First-principles data

Calculations on F replacing Se (F_Se) in ordered GeSe₀.₂₅S₀.₇₅ in P-1 (alloy with ordered site occupancies) with DD-RSH-CAM yield a distance from the F atom to its nearest neighbour, Ge (charge +1) of 2.04 Å, a displacement of the F atom from the lattice site (charge +1) of 0.73 Å, a distance from the F atom to its nearest neighbour, Ge (charge -1) of 1.81 Å and a displacement of the F atom from the lattice site (charge -1) of 1.02 Å.